orthorhombic Ta2NiRh (space group Pmm2) (superlattice with a 1 + 1 repeat) was studied in DFT-r2SCAN, where its average nearest-neighbor distance around Ni (CN = 12) equals 2.764 Å. FeCoNiPt (space group Pm) (2 + 2 superlattice) was studied in DFT-PBEsol, where its average nearest-neighbor distance around Ni (CN = 12) equals 2.532 Å and its average nearest-neighbor distance around Pt (CN = 12) equals 2.616 Å.